Computed values

We ran HSE06 hybrid DFT on V_{Ba} in monoclinic Ba3In2P4 (C2/c, #15) (4e Wyckoff site, (x, y, z) = (0, 0.1, 0.25)) and found that its E(4+/2+) - E_VBM is 0.25 eV, its E_CBM - E(4+/2+) is 1.57 eV, its E(2+/0) - E_VBM is 0.32 eV, its E_CBM - E(2+/0) is 1.50 eV, its E(0/2-) - E_VBM is 0.45 eV and its E_CBM - E(0/2-) is 1.37 eV.
We ran r2SCAN+rVV10 on monoclinic HfTeSe4 (C2/m, #12) and found that its E_exf is 17.9 meV/Å^2, its per-atom exfoliation energy is 78 meV per atom, its single-layer ionisation potential is 5.80 eV and its electron affinity of an isolated layer is 4.57 eV.